First-principles data

With TM, we obtain for CuClI (space group P1) (P1 order with 50% unlike pairs) a computed E_gap of 0.00 eV.
With DFT (r2SCAN), we obtain for Nb5WCo4 (space group P4/mmm) (under uniaxial strain of +0.75% in the [001] direction) a DOS within ~0.2 eV of EF of 1.077 states/eV per atom, a strain-induced change in total energy of 0.767 meV/atom and a longitudinal stress in uniaxial tension (+) or compression (−) of 1.867 GPa.
With GAM, we obtain for C12H8O2S (space group C2/c) (P = 0.5 GPa) an electron effective mass m* of 3.75 m_e.
Calculations on VRh3 (space group Pm-3m) (biaxially strained by +1.6% in the (001) plane) with r2SCAN+rVV10 (remark: doubtful: the average over energy may be far from the value at the Fermi level itself, and can even change the other way) yield a DOS within ~0.2 eV of EF of 0.571 states/eV per atom.
Calculations on Li7Nb12S24 (space group P-1) with DFT (r2SCAN) yield a ΔHf of -1.44 eV atom⁻¹.
With MS1, we obtain for MgAg2GeSe4 (space group P1) (remark: doubtful: it includes the strain energy of another functional's geometry) an energy per atom referenced to the I-4 atomic arrangement of 16.64 meV/atom.
With PET-OMat-S+D3(BJ) (machine-learned potential), we obtain for Ti2Sn3S5Se5 (space group Cm) (biaxially strained by +4.5% in the (001) plane) a strain-induced change in total energy of 30.58 meV/atom and an average in-plane stress (tensile positive) of 4.667 GPa.
Calculations on V5Ru2Fe (space group I4/mmm) (under uniaxial strain of +1% in the [001] direction) with DFT-PBEsol yield a DOS within ~0.2 eV of EF of 0.857 states/eV per atom, a strain-induced change in total energy of 1.275 meV/atom and a longitudinal stress in uniaxial tension (+) or compression (−) of 3.595 GPa.